First-principles data

With r²SCAN+D4, we obtain for a sheet of bismuth sulfide a calculated bandgap of 1.42 eV.

With PBE+D3(BJ), we obtain for a sheet of ordered In0.5Ga0.5Te a length of lattice vector a of 4.178 Å, a mean NN distance of 2.691 Å and a thickness d from the bottommost to the topmost atom of 5.326 Å.